Computed values

formula, case, theory, remark, stable charge with the Fermi level at the VBM of Si [e], stable charge with the Fermi level at the CBM of Si [e]
a Si dangling bond (backed by two Si and one O) near the interface of SiO2 on Si(001) under 1.5% biaxial compression, 0.8 Å into the Si from interface 2, r²SCAN, one site in one model; shallow levels aren't counted, 1, 0.00